{"compound": "Ni3V2O8 (110)", "space_group": "#212", "method": "DFT (r2SCAN)", "γ_surf [J/m2]": 1.2}
{"compound": "Pt3InSn5 (051)", "space_group": "#44", "method": "r2SCAN+rVV10", "γ_surf [J/m2]": 0.9}
{"compound": "Ba4As2Te (001)", "space_group": "#122", "method": "r2SCAN+rVV10", "γ_surf [J/m2]": 0.7}
{"compound": "GaAsO3 (010)", "space_group": "#15", "method": "r2SCAN+rVV10", "γ_surf [J/m2]": 0.8}